Simulation summary

zinc blende beryllium polonide by the RPA on formation and cohesion (on r2SCAN's orbitals) => cohesive energy by the RPA 2.98 eV per atom, formation energy by the RPA -0.263 eV per atom